Calculated properties

Calculations on H solute atom at the [1-10]-axis Σ3 symmetric tilt CSL boundary on the (111) plane of bcc W (one solute atom per 0.70 nm²) with r2SCAN (remark: not checked against measurements) yield a free surface segregation energy E_seg (bulk W interstitial reference, most stable site on either fracture surface, exothermic negative) of -1.69 eV.